Simulation summary

Formula; Symmetry; Functional; Computed smallest direct band-gap energy Eg,dir [eV]
rhombohedral ScSn₂NbO₆; R3m; DFT (PBEsol); 2.42
rhombohedral Tl₃AsTe₃; R3m; HSE06 hybrid DFT; 0.73